First-principles data

Crystal, Case, Functional, Result
TS2 for Si–N bond cleavage in SiF3–NHSiH3 (silicon nitride cluster model) by OH⁻ in water, "no further explicit waters, etchant at 1 mol/L, associative path; at this point: Si-N breaks and H transfer", ωB97M-V/SMD//B3LYP-D4, Wiberg index of the scissile Si–N bond to the leaving group 0.40; IAO charge on the central Si atom 1.97 e; IAO partial charge of the leaving nitrogen atom -1.11 e
"intermediate, Si-N cleavage in Si(OH)3-NHSiH3 by HF (aq), SiN_x cluster model", "6 further explicit waters, etchant at 1 mol/L, associative path; at this point: adduct", ωB97M-V/SMD//B3LYP-D4, Wiberg index of the scissile Si–N bond to the leaving group 0.40; IAO charge on the central Si atom 1.89 e; IAO partial charge of the leaving nitrogen atom -0.94 e; Wiberg bond order of the new Si–F bond 0.52
the third transition state in the aqueous cleavage of the Si-N bond of Si(OH)3-NHSiH3 (a cluster model of silicon nitride) by OH⁻, "4 further explicit waters, etchant at 1 mol/L, associative path; at this point: Si-N breaks and H transfer", ωB97M-V/SMD//B3LYP-D4, Wiberg index of the scissile Si–N bond to the leaving group 0.31; IAO charge on the central Si atom 1.85 e; IAO partial charge of the leaving nitrogen atom -0.94 e
second intermediate species in Si–N bond rupture through attack of H2PO4⁻ on Si(NHSiH3)(NH2)2-NHSiH3 (a molecular model of silicon nitride) in aqueous medium, "3 further explicit waters, etchant at 1 mol/L, associative path; at this point: adduct", ωB97M-V/SMD//B3LYP-D4, Wiberg index of the scissile Si–N bond to the leaving group 0.71; IAO charge on the central Si atom 1.73 e; IAO partial charge of the leaving nitrogen atom -1.19 e; Wiberg bond order of the new Si–O bond 0.67